Experiment gives SiO2 (amorphous) an electron mass of 0.5 m_e (film, tunnelling effective mass, thermally grown thin oxide, Fowler-Nordheim tunnelling). With revPBE+D3(BJ), we obtain for SiO2 (space group Imma) (+1.6% biaxial strain in the (100) plane) an effective mass of electrons of 0.60 m₀. Calculations on B4AlNAs4 (space group R3m, no. 160) with BLYP yield an effective mass of electrons of 0.45 m₀. With GLLB-SC, we obtain for PbGeSSe (space group Pmn21, no. 31) an effective mass of electrons of 0.18 m₀. Calculations on KBiZr2O6 (potassium bismuth zirconium oxide) (space group I-42m, no. 121) with r2SCAN+rVV10 yield an effective mass of electrons of 0.48 m₀. With PBE, we obtain for ordered Zr0.25Ti0.75O2 (space group P-4m2, no. 115) (at 12 GPa) an effective mass of electrons of 0.63 m₀. With RPBE, we obtain for cubic double perovskite MgSr2TeO6 (space group Fm-3m) an effective mass of electrons of 0.39 m₀. Calculations on Pb2TiHfO6 (lead titanium hafnium oxide) (space group P4/mmm, no. 123) with PBEsol yield an effective mass of electrons of 0.26 m₀. With r²SCAN, we obtain for Sc2InGaO6 (scandium indium gallium oxide) (space group P-6m2, no. 187) an effective mass of electrons of 0.43 m₀. Calculations on W2Pb6O10Br3Cl (space group Amm2, no. 38) (ε_[001] = +2%, uniaxial) with PBE (remark: doubtful) yield an effective mass of electrons of 1.64 m₀. With PBEsol, we obtain for RuAsP (space group Pmn21, no. 31) an effective mass of electrons of 0.72 m₀. Calculations on zinc-blende BeS (ε_[001] = -3%, uniaxial) with PBE yield an effective mass of electrons of 0.38 m₀. With r²SCAN, we obtain for Ca3WO6 (space group R-3) an effective mass of electrons of 1.67 m₀. Calculations on ordered In0.25Ga0.75Se (space group P3m1, no. 156) with r2SCAN+D3(BJ) yield an effective mass of electrons of 0.13 m₀. Calculations on Mg2CdZn5Se8 (magnesium cadmium zinc selenide) (space group R3m, no. 160) (under biaxial strain of -2% in the (0001) plane) with PBEsol yield an effective mass of electrons of 0.11 m₀. Calculations on Mg3CdZn2S6 (space group P3m1) with revPBE yield an effective mass of electrons of 0.21 m₀. Calculations on Na2Tl2PBr (space group P4mm, no. 99) with PBE (remark: doubtful: the gap is so narrow that the bands may be inverted) yield an effective mass of electrons of 0.32 m₀.